Computed values

We ran r²SCAN on Mn2CrSO7 [P21] and found that its net spin moment is 0.46 Bohr magnetons per atom.
We ran TPSS on Ta2CrN3 [P-6] and found that its net spin moment is 0.19 Bohr magnetons per atom.